First-principles data

1. InNaO in P4/mmm: PBE elastic constant C13 18.94 GPa, elastic constant C33 202.9 GPa, elastic constant C44 33.57 GPa, Poisson's ratio (Hill average) 0.196, longitudinal speed of sound in a polycrystal 4.284 km/s, transverse speed of sound in a polycrystal 2.633 km/s